Simulation summary

The reaction Si3H8(g) → SiH(SiH3)2* + H* (dissociative adsorption) at the two atoms of one dimer (bare Si and bare Si) on Si(001)-(2×1) with all other surface sites capped by H (in-plane supercell area 2.36 nm²) was studied in rev-vdW-DF2//r2SCAN+rVV10 (remark: r2SCAN+rVV10 missed its lab check on barriers), where its activation energy from the adsorbed state equals 0.27 eV, its ETS relative to separated reactants equals -0.31 eV, its reverse activation energy equals 2.18 eV and its overall reaction barrier, maximum energy rise from any state to a subsequent state equals 0.27 eV.
Within HSE06-D3(BJ)//r2SCAN+rVV10 with a ωB97M-V cluster correction, the etch step (*O)SiF3 + H2(g) → *OH + SiHF3(g) (H2 breaking the last Si-O back bond; once the site has reacted with 2 HF) on amorphous SiO2 surface bearing 4.1 OH per square nanometer (Si site, reactant r(Si-F) = 1.56, 1.57, 1.57 Å and r(Si-O) = 1.60 Å, rupture of the 1.60 Å bond, A_cell = 1.45 nm²) (remark: r2SCAN+rVV10 missed its lab check on barriers; one patch of a glass that a learned potential made; one site of one small amorphous model; the surface is metastable, as it has a lower form) is found to have an activation energy from the adsorbed state of 2.52 eV, a TS energy relative to isolated reactants of 2.43 eV and a transition-state energy relative to the adsorbed products of 1.63 eV.
The reaction Ge (adatom) + Si (top layer) → Ge (top layer) + Si (adatom) (an adatom's exchange into the top layer) on clean strained Si(001)-(2×1), ε∥ = +3.0% (in-plane supercell area 2.51 nm²) was studied in RPBE//r2SCAN+rVV10 (remark: not checked against measurements; a bare dimer is flat rather than buckled in some state; on this stretched face a flat dimer may be lower), where its reaction barrier referenced to the starting point of the path equals 1.39 eV and its overall reaction barrier, maximum energy rise from any state to a subsequent state equals 1.52 eV.
Within ωB97M-V//r2SCAN+rVV10, the reaction N-[C4H8O]* + Hf(OtBu)4 → N-Hf(OtBu)3* + [C4H8O]OtBu* (Hf(OtBu)4 = tetrakis(tert-butoxo)hafnium) at a full inhibitor layer of butanal (bound by butanal → C4H8O*; 0.9 per nm²) on NH2/NH-terminated amorphous Si3N4 (4.3 NH2/nm², 4.3 NH/nm²) (in-plane cell area 1.16 nm²) (remark: not checked against measurements; a higher saddle may lie on the way; an unconfirmed saddle; crowded by its periodic images; its edge-sharing tetrahedra may be unusually reactive; one patch of a glass that a learned potential made; the slab has a lower form) is found to have an activation barrier from the adsorbed state of 2.68 eV.
The reaction O-H* + AlMe2(OiPr) → O-AlMe(OiPr)* + CH4 (first ligand exchange) on hydroxylated α-Al2O3(0001), with 15.3 bridging OH per nm² (1.37 nm² cell) was studied in r2SCAN+rVV10 (remark: this method missed its lab check on barriers), where its activation energy from the adsorbed state equals 0.76 eV, its ETS relative to separated reactants equals -1.47 eV and its barrier for the back reaction of the adsorbed products equals 1.30 eV.